First-principles data

| formula | symmetry | method | result |
|---|---|---|---|
| Rb₂Co(H₂P₂O₇)₂·2H₂O | P-1 | r2SCAN+U | elastic tensor component C44 11.1 GPa; elastic tensor component C55 7.2 GPa; elastic tensor component C66 8.7 GPa; elastic tensor component C14 0.0 GPa; elastic tensor component C15 2.5 GPa; elastic tensor component C16 6.9 GPa |
| Hf₂Ru₃Al | P4/mmm | r²SCAN | elastic tensor component C11 393 GPa; elastic tensor component C12 115 GPa; elastic tensor component C13 121 GPa; elastic tensor component C33 406 GPa; elastic tensor component C44 77.7 GPa; elastic tensor component C66 97.7 GPa |
| CuAu₆Ga | I4/mmm | r²SCAN | elastic tensor component C11 171 GPa; elastic tensor component C12 137 GPa; elastic tensor component C13 139 GPa; elastic tensor component C33 157 GPa; elastic tensor component C44 31.8 GPa; elastic tensor component C66 24.3 GPa |
| Y5CuS4 | C2/m | r²SCAN | elastic tensor component C11 139 GPa; elastic tensor component C12 71.8 GPa; elastic tensor component C13 48.7 GPa; elastic tensor component C22 156 GPa; elastic tensor component C23 39.8 GPa; elastic tensor component C33 160 GPa |